Computed values

- elementary step Al(CH3)2I* + * → Al(CH3)I* + CH3* on Mo(111): optB88-vdW//rev-vdW-DF2 (remark: this method puts whole depositions too far uphill) ΔrE for separately adsorbed species 0.06 eV
- reaction Al(Me-amd)(CH3)* → Al(Me-amd)* + CH3* on Ru(10-15), Me-amd: N,N'-dimethylacetamidinate: rev-vdW-DF2 (remark: this method puts whole depositions too far uphill) ΔrE for separately adsorbed species -0.48 eV